{"formula": "amorphous InGaZnO4", "case": "O atom (neighbours Ga at 1.82 Å (which has 3 O), Ga at 1.85 Å (4 O), Zn at 1.97 Å (4 O); 2.85 Å from the defect) at an O vacancy (charge +1; the missing O was bonded to 1 In, 1 Ga and 1 Zn; nearest metals Ga at 1.7 Å, Zn at 2.1 Å, In at 2.4 Å, Zn at 3.0 Å and Ga at 3.5 Å)", "xc": "LAK on r²SCAN geometries", "remark": "not checked against measurements; a learned potential made the glass; this form is never the stable one in HSE06", "isotropic ¹⁷O hyperfine coupling [MHz]": -42.3, "principal ¹⁷O hyperfine value (smallest in size) [MHz]": -32.4, "principal ¹⁷O hyperfine value (middle in size) [MHz]": -32.5, "principal ¹⁷O hyperfine value (largest in size) [MHz]": -62.0}